DFT results

| crystal | system | functional | remark | Franck–Condon relaxation energy in charge state +2 after a vertical transition from charge state +1 [eV] | S (q = +2, from the q = +1 geometry) | effective mode energy in charge state +2, one-dimensional +2/+1 configuration coordinate [meV] | Franck–Condon relaxation energy in charge state +1 after a vertical transition from charge state +2 [eV] | S (q = +1, from the q = +2 geometry) | effective mode energy in charge state +1, one-dimensional +2/+1 configuration coordinate [meV] |
|---|---|---|---|---|---|---|---|---|---|
| silicon (Si) | complex formed by a substitutional Bi impurity and interstitial N, net magnetization 0 μB (q = +2), 1 μB (q = +1) | hybrid DFT (HSE06) | such values missed their lab check | 0.18 | 9.3 | 20 | 0.12 | 6.1 | 20 |